With DFT-r2SCAN, we obtain for Ba2CaMnN4 (No. 61) an elastic modulus c44 of 27.2 GPa, an elastic modulus c55 of 0.0 GPa and an elastic modulus c66 of 37.5 GPa.
With DFT-r2SCAN, we obtain for Co4Al13 (No. 12) an elastic modulus c11 of 238 GPa, an elastic modulus c12 of 74.0 GPa, an elastic modulus c13 of 71.0 GPa, an elastic modulus c22 of 245 GPa, an elastic modulus c23 of 114 GPa and an elastic modulus c33 of 185 GPa.
With DFT-r2SCAN, we obtain for CaIrZnSn (No. 38) an elastic modulus c11 of 95.8 GPa, an elastic modulus c12 of 82.6 GPa, an elastic modulus c13 of 40.2 GPa, an elastic modulus c22 of 132 GPa, an elastic modulus c23 of 41.6 GPa and an elastic modulus c33 of 83.8 GPa.
Calculations on YZr (No. 57) with DFT-r2SCAN yield an elastic modulus c11 of 57.4 GPa, an elastic modulus c12 of 39.5 GPa, an elastic modulus c13 of 41.5 GPa, an elastic modulus c22 of 105 GPa, an elastic modulus c23 of 36.8 GPa and an elastic modulus c33 of 112 GPa.